Computed values

Formula; Symmetry; Case; Theory; Remark; Formation energy with Fermi level at valence band top (charge +1) [eV]; Formation energy with Fermi level at valence band top (charge 0) [eV]; Formation energy with Fermi level at valence band top (charge -1) [eV]
fergusonite TaYO4; C2/c, #15; point defect Cl_O, 8f site at (0.16, 0.29, 0.66), most favorable growth conditions for the defect; r2SCAN with HSE06 band edges; further charges may be stable; -1.66; 2.60; 7.38